Calculated properties

Formula & Space group & Method & Formation enthalpy [eV/atom] \\
\hline
RbKMgCl4 & I4mm & r2SCAN & -2.23 \\
ordered Ta$_{0.25}$Nb$_{0.75}$P & No. 8 & r2SCAN+rVV10 & -1.11 \\